First-principles data

[DFT-HSE06] Si2CN4 (silicon carbodiimide nitride) (space group No. 41), point defect Pd_C: nearest-neighbor Pd-N distance (charge state +2) = 1.87 Å, off-center distance of the Pd dopant, charge state +2 = 1.40 Å, nearest-neighbor Pd-N distance (charge state +1) = 1.84 Å, off-center distance of the Pd dopant, charge state +1 = 1.31 Å, nearest-neighbor Pd-N distance (charge state 0) = 1.89 Å, off-center distance of the Pd dopant, charge state 0 = 1.31 Å
[DFT-HSE06] ScAl7N8 (space group No. 8), point defect Pd_i, atomically ordered alloy: nearest-neighbor Pd-N distance (charge state +4) = 1.98 Å, nearest-neighbor Pd-N distance (charge state +3) = 2.05 Å, nearest-neighbor Pd-N distance (charge state +2) = 2.12 Å, nearest-neighbor Pd-N distance (charge state +1) = 2.00 Å, nearest-neighbor Pd-N distance (charge state 0) = 1.98 Å, nearest-neighbor Pd-N distance (charge state -2) = 2.13 Å
[DD-RSH-CAM] InAl7N8 (space group No. 8), point defect Pd_Al, ordered alloy, Wyckoff position 2a, coordinated by 4 N at an average distance of 1.91 Å: nearest-neighbor Pd-N distance (charge state +2) = 1.97 Å, off-center distance of the Pd dopant, charge state +2 = 0.03 Å, nearest-neighbor Pd-N distance (charge state +1) = 1.98 Å, off-center distance of the Pd dopant, charge state +1 = 0.02 Å, nearest-neighbor Pd-N distance (charge state 0) = 2.08 Å, off-center distance of the Pd dopant, charge state 0 = 0.03 Å
[DD-RSH-CAM] YAl3N4 (space group No. 8), point defect Pd_Al, ordered alloy, Wyckoff position 2a, coordinated by 4 N at an average distance of 1.95 Å: nearest-neighbor Pd-N distance (charge state -1) = 2.11 Å, off-center distance of the Pd dopant, charge state -1 = 0.08 Å, nearest-neighbor Pd-N distance (charge state -2) = 2.18 Å, off-center distance of the Pd dopant, charge state -2 = 0.47 Å, nearest-neighbor Pd-N distance (charge state -3) = 2.13 Å, off-center distance of the Pd dopant, charge state -3 = 0.82 Å